DFT results

Calculations on cubic MgNb₂N₄ in Fd3̄m with r²SCAN yield a computed direct gap Eg^dir of 0.37 eV.